1. Ni2Rh2GeSi (space group P4mm): DFT-r2SCAN real part of the dielectric constant at a wavelength of 633 nm 4.2, imaginary relative permittivity (2nk) at 633 nm 19
2. Rb2BaZn3F12 (space group R-3m): DFT-r2SCAN Ba 5d partial density of states at the Fermi level per eV per Ba atom 0.007, Zn 3d partial density of states at the Fermi level per eV per Zn atom 0.37, F 2p partial density of states at the Fermi level per eV per F atom 0.22
3. Rb5AgO2S (space group P4/mmm): r²SCAN+rVV10 shear modulus of elasticity 10.3 GPa, modulus of elasticity in tension 27.3 GPa, Poisson's coefficient ν 0.33, density ρ 3.57 g/cc, incompressibility K 25.6 GPa, A^U 1.7
4. Pt2PdGe (space group C2/m): DFT-r2SCAN cell volume per atom 15.2 A^3/atom